Calculated properties

## Nb$_{8}$Co (space group I4/mmm)
r2SCAN results
density of states within about 0.2 eV of the Fermi energy: 0.886 states/eV per atom

## Hf$_{4}$CN$_{3}$ (space group C2/c)
PET-OMAD-S (machine-learned potential) results
Hill-averaged shear modulus G$_{H}$: 164.7 GPa
Young's modulus (Voigt–Reuss–Hill average): 407.0 GPa
ν (Hill average): 0.235
longitudinal wave speed c$_{L}$ in a polycrystal: 5.879 km s⁻¹
shear sound speed (polycrystalline): 3.460 km s⁻¹
Θ$_{D}$ (elastic): 504.6 K

## Ag3TlHfS4 (space group P-43m)
HSE06 results
theoretical lowest direct bandgap: 3.563 eV
Hill-averaged shear modulus G$_{H}$: 7.58 GPa
Young's modulus (Voigt–Reuss–Hill average): 21.10 GPa
elastic constant C$_{11}$: 54.71 GPa
elastic constant C$_{12}$: 21.65 GPa
elastic constant C$_{44}$: 4.22 GPa

## Cs$_{2}$NaSbO$_{4}$ (space group I-4), under an applied pressure of 1.5 GPa
HSE06+BSE results
E$_{b}$^exc of the direct-exciton ground state: 1.363 eV
lowest bright exciton energy: 3.861 eV
index of refraction at 589 nm (excitons included): 1.854

## Sn$_{7}$SSe$_{5}$Te (space group R3m)
PET-OMAD-S (machine-learned potential) results
V/N: 26.5 Å^3/atom

## Ti$_{2}$NbMo$_{3}$ (space group R-3m)
PET-MAD-S 1.6 (machine-learned potential) results
remark: without LO-TO splitting
highest optical phonon frequency at Γ: 376 1/cm

## Ti$_{3}$Pd$_{2}$PtIn$_{3}$ (space group P-62m), under uniaxial strain of +1.2% in the [0001] direction
HISS results
remark: doubtful
V/N: 18.0 Å^3/atom

## RhNiAgIn$_{3}$ (space group Amm2)
r2SCAN results
formation energy from the elements: -0.17 eV per atom

## VFe (space group Imma)
SCAN results
remark: doubtful
density of states within about 0.2 eV of the Fermi energy: 0.753 states/eV per atom
Fermi-surface average of v$_{F}$: 3.184 10⁵ m/s
electron spin polarization in an energy window around E$_{F}$: 28.08 %
maximum site-projected spin moment: 2.286 Bohr magnetons
measured: VFe (Pm-3m): ordered moment = 0.91 μB (for Fe, ordered alloy, average Fe moment)

## In$_{4}$AlN$_{4}$Sb (space group R3m)
rev-vdW-DF2 results
density of states within about 0.2 eV of the Fermi energy: 0.153 states/eV per atom

## NpFe$_{2}$Si$_{2}$ (space group I4/mmm), under biaxial strain of +1.5% in the (001) plane
LDA results
total magnetic moment per atom: 0.00 μB/atom

## MnFe$_{5}$Ga$_{2}$ (space group I4/mmm)
PBEsol+SOC results
total magnetic moment per atom: 1.42 μB/atom